Within r2SCAN+D3(BJ), In2Zn2PNO2 in Pm (remark: doubtful: it includes the strain energy of another functional's geometry) is found to have an energy of mixing ΔE_mix (reference states: ZnInNO and ZnInPO, both in space group Pmc21) of 67.71 meV per atom.